With optB86b-vdW on r²SCAN geometries, we obtain for a vanadium atom occupying a Nb lattice site in Nb4N3 in I4/mmm, No. 139 (most stable of the symmetry-inequivalent sites) a V site moment, m(V) of 0 μB.